| Crystal | Symmetry | System | Method | Energy difference ΔE with respect to the unstrained lattice [meV per atom] | Mean in-plane normal stress in the tension-positive convention [GPa] |
|---|---|---|---|---|---|
| Nb2O5 | #25 | -0.8% equibiaxial strain in (010) | PBEsol | 2.590 | -3.871 |